Computed values

formula; space group; functional; result
Mg3GaN3; R3m; Meep, on r2SCAN with the gap of HSE06; "wire-grid extinction ratio at 193 nm 36.9 dB; wire-grid transmittance at 193 nm 26 %"
Ge3HfO9Rb2; #176; r2SCANh; calculated band gap 5.36 eV
Li2InAl; F-43m; r2SCAN; "width of the hyperbolic range of photon energy 0.00 eV; chroma C* 4; lightness L* 83; redness a* 2; yellowness b* -3; least plasma energy over polarisations 2.50 eV"
Ba3Sb; C2/m; r2SCAN+rVV10; "shear modulus 10 GPa; Young's modulus 25 GPa"